DFT results

| formula | symmetry | theory | remark | result | measured |
|---|---|---|---|---|---|
| RuTcO₄ | P-42₁m | SCAN | - | site magnetic moment (max.) 1.47 Bohr magnetons; saturation magnetisation μ_0M_s 0.00 T | - |
| MnFe2O4 | Imma | r2SCAN+U | - | site magnetic moment (max.) 4.09 Bohr magnetons; saturation magnetisation μ_0M_s 0.76 T; FM stabilisation energy against the most favourable competing order -282 meV per magnetic atom | MnFe2O4 (spinel, Fd-3m): ordered moment = 4.6 μB (powder, for Mn, 4.2 K, mean over tetrahedral A site, about 81% Mn, rest Fe, neutron diffraction), saturation magnetisation = 0.503 T (298 K) |
| CaBiFeO₄ | Pna2₁ | r2SCAN+U | - | site magnetic moment (max.) 3.70 Bohr magnetons; saturation magnetisation μ_0M_s 0.00 T; FM stabilisation energy against the most favourable competing order -5 meV per magnetic atom | - |
| MnF3 | I41/a | r2SCAN+U+rVV10 | - | site magnetic moment (max.) 3.30 Bohr magnetons; saturation magnetisation μ_0M_s 0.67 T; FM stabilisation energy against the most favourable competing order 13 meV per magnetic atom | MnF3 (monoclinic, C2/c): ordered moment = 4 μB (for Mn, 4.2 K) |
| YCoSi₂ | P2₁/m | r²SCAN | - | site magnetic moment (max.) 0.60 Bohr magnetons; saturation magnetisation μ_0M_s 0.11 T; absolute DOS spin polarization at EF 32 %; FM stabilisation energy against the most favourable competing order 10 meV per magnetic atom | - |
| BaLa₅Ir₃ | P2₁/m | r²SCAN | the magnetic order is undecided | site magnetic moment (max.) 0.17 Bohr magnetons; saturation magnetisation μ_0M_s 0.00 T; absolute DOS spin polarization at EF 0.00 %; FM stabilisation energy against the most favourable competing order -3 meV per magnetic atom | - |
| Cr₄Sb₂P₃ | Pm | r2SCAN+rVV10 | - | site magnetic moment (max.) 3.17 Bohr magnetons; saturation magnetisation μ_0M_s 0.17 T; absolute DOS spin polarization at EF 8 %; FM stabilisation energy against the most favourable competing order -64 meV per magnetic atom | - |
| Fe₂CuAuP₂ | Cm | r2SCAN+rVV10 | - | site magnetic moment (max.) 2.69 Bohr magnetons; saturation magnetisation μ_0M_s 0.02 T; absolute DOS spin polarization at EF 6 %; FM stabilisation energy against the most favourable competing order -62 meV per magnetic atom | - |